Cs₂US₄ (I4/mmm) | DFT-r2SCAN | density 4.433 g/cm³ | mean distance to the nearest neighbour 2.839 Å | lattice constant a 5.223 Å | lattice constant c 17.36 Å | mean distance from the S site to its first shell of neighbours 2.557 Å
Pt₇Pd (Fm-3m), (001) in-plane biaxial strain of +1.5% | DFT-r2SCAN | density 19.86 g/cm³ | mean distance to the nearest neighbour 2.776 Å | shortest distance from Pt to its first shell of neighbours 2.776 Å | longest distance from Pt to its first shell of neighbours 2.826 Å | strain normal to the (001) plane -2.162 %
RbCaSbBr₆ (P-31c) | DFT-HSE06 | density 3.322 g/cm³ | mean distance to the nearest neighbour 2.899 Å | lattice constant a 7.432 Å | lattice constant c 15.19 Å
LiAg6Al (P4/mmm) | DFT-PBEsol | density 8.799 g/cm³ | mean distance to the nearest neighbour 2.780 Å | lattice constant a 5.566 Å | lattice constant c 4.150 Å | mean distance from the Li site to its 12 nearest neighbours 2.836 Å